| Formula | Symmetry | Functional | Remark | Formation energy referenced to the P3m1 phases of CdMgSSe and CdHgSSe [meV per atom] |
|---|---|---|---|---|
| trigonal ordered Cd0.5Mg0.375Hg0.125S0.5Se0.5 | P3m1 | DFT (PBE) | doubtful: it includes the strain energy of another functional's geometry | 2.569 |
| trigonal ordered Cd0.5Mg0.125Hg0.375S0.5Se0.5 | P3m1 | DFT (PBEsol) | - | 1.944 |